* V2OF4 (space group P-1), neutral native O interstitial (O_i), 28-atom cell: HSE06 calculated largest energy gap near the Fermi level 1.951 eV, calculated occupied-unoccupied gap 1.951 eV, net spin magnetization integrated over the cell 14 μB, maximum site-projected spin moment 1.654 μB
* BeCd4Te5 (space group I-4), Tl substituting for Cd, 1 in 12: DD-RSH-CAM calculated largest energy gap near the Fermi level 0.777 eV, net spin magnetization integrated over the cell 1 μB, maximum site-projected spin moment 0.159 μB
* ordered In0.625Ga0.375As (space group Pm), Te substituting for As (Te_As) (site 4 of 8), 1 in 16: r2SCAN+D3(BJ)-ATM calculated largest energy gap near the Fermi level 0.212 eV, calculated occupied-unoccupied gap 0.000 eV
* tetragonal BaTiO3 (space group P4mm), Sc substituting for Ti (Sc_Ti), 1 in 8: revM06 calculated largest energy gap near the Fermi level 4.441 eV, calculated occupied-unoccupied gap 0.000 eV; vs lab value: undoped BaTiO3 (P4mm): band gap = 3.4 eV